Simulation summary

Ca2HgNSb (P4/mmm) was studied in vdW-DF3-opt2 (remark: without LO-TO splitting), where its top zone-centre optical mode equals 403 cm^-1.

Within PBEsol, CaMg$_5$P$_4$ (P-3m1, No. 164) (remark: without LO-TO splitting) is found to have a top zone-centre optical mode of 344 cm^-1.

Within optB88-vdW, CuGeBi (F-43m, No. 216) (remark: without LO-TO splitting) is found to have a top zone-centre optical mode of 118 cm^-1.

Within r2SCAN, Ta2TiCo9 (P-3m1) (-3% biaxial strain in the (0001) plane) (remark: without LO-TO splitting) is found to have a top zone-centre optical mode of 342 cm^-1.

Within SevenNet-0 (machine-learned potential), In$_3$GaP$_2$Sb$_2$ (R3m, No. 160) (under biaxial strain of +2.4% in the (0001) plane) (remark: without LO-TO splitting) is found to have a top zone-centre optical mode of 337 cm^-1.

Within PBEsol, YTaN$_2$O (Pmc2$_1$, No. 26) (remark: without LO-TO splitting) is found to have a top zone-centre optical mode of 917 cm^-1.

GdZn$_2$Al$_2$ (I4/mmm, No. 139) was studied in PET-OMat-S (machine-learned potential) (remark: without LO-TO splitting), where its top zone-centre optical mode equals 283 cm^-1.

In$_2$Ga$_2$Se$_3$Te (R3m, No. 160) was studied in rVV10 (remark: without LO-TO splitting), where its top zone-centre optical mode equals 267 cm^-1.

Within r2SCAN, AlBAsSb (Pmm2, No. 25) (under biaxial strain of -0.5% in the (001) plane) (remark: without LO-TO splitting) is found to have a top zone-centre optical mode of 570 cm^-1.

Within PBEsol, V$_2$Pb (I4/mmm, No. 139) (remark: without LO-TO splitting) is found to have a top zone-centre optical mode of 261 cm^-1.

Rb4I3BrF4 (Amm2) was studied in r²SCAN+D3(BJ)-ATM (remark: without LO-TO splitting), where its top zone-centre optical mode equals 269 cm^-1.

Within r2SCAN, InAl$_2$NAs$_2$ (Cm, No. 8) (lattice fixed to that of InAl$_2$NSb$_2$) (remark: without LO-TO splitting) is found to have a top zone-centre optical mode of 828 cm^-1.

Pt$_4$Cu (I4/mmm, No. 139) was studied in HSE06 (remark: without LO-TO splitting), where its top zone-centre optical mode equals 220 cm^-1.

Within PBEsol, InGaNBi (Pmn2$_1$, No. 31) (lattice fixed to that of InGaNSb) (remark: without LO-TO splitting) is found to have a top zone-centre optical mode of 547 cm^-1.

Within r2SCAN, CuIn$_3$N$_2$S$_2$ (P-4m2, No. 115) (remark: without LO-TO splitting) is found to have a top zone-centre optical mode of 514 cm^-1.

GdFe$_2$Si$_2$ (I4/mmm, No. 139) (lattice fixed to that of LaFe$_2$Si$_2$) was studied in SevenNet-l3i5 (machine-learned potential) (remark: without LO-TO splitting), where its top zone-centre optical mode equals 374 cm^-1.

Within HSE06, CsLiGeF$_6$ (P312, No. 149) (under biaxial strain of -1.5% in the (0001) plane) (remark: without LO-TO splitting) is found to have a top zone-centre optical mode of 617 cm^-1.

Within PET-MAD-S 1.6 (machine-learned potential), ordered SnSe$_{0.8}$Te$_{0.2}$ (I4/mmm, No. 139) (remark: without LO-TO splitting) is found to have a top zone-centre optical mode of 141 cm^-1.

Within HSE06, Sc$_2$Ti$_4$C$_3$ (C2/m, No. 12) (remark: without LO-TO splitting) is found to have a top zone-centre optical mode of 641 cm^-1.

Within MACE-MPA-0 (machine-learned potential), H$_4$SnNI$_3$ (R3, No. 146) (lattice fixed to that of H$_4$SnNBr$_3$) (remark: without LO-TO splitting) is found to have a top zone-centre optical mode of 3199 cm^-1.

Within rVV10, Bi$_2$OS$_2$ (P4/nmm, No. 129) (under biaxial strain of +2% in the (001) plane) (remark: without LO-TO splitting) is found to have a top zone-centre optical mode of 431 cm^-1.

Within PBEsol, Na3Sc2AlSb3H3 (R3) (remark: without LO-TO splitting) is found to have a top zone-centre optical mode of 1514 cm^-1.

AuNiSb (F-43m, No. 216) was studied in HSE06 (remark: without LO-TO splitting), where its top zone-centre optical mode equals 211 cm^-1.

NiCoGe$_2$Si$_2$ (R3m, No. 160) was studied in PBEsol (remark: without LO-TO splitting), where its top zone-centre optical mode equals 362 cm^-1.